Computed values

CdRbSbBr3Cl3 (space group No. 1) (+1.6% uniaxial strain along [100], other dimensions held) was studied in DFT-r2SCAN, where its mean nearest-neighbour distance equals 2.774 angstrom, its smallest first-neighbour distance of antimony equals 2.674 angstrom and its longest center-to-vertex distance in the Sb coordination polyhedron equals 2.835 angstrom.

ScSb2Se2S2Br (space group No. 12) was studied in SevenNet-0+D3(BJ) (machine-learned potential) (remark: without LO-TO splitting), where its maximum zone-center phonon frequency (no LO-TO splitting) equals 282 cm^-1.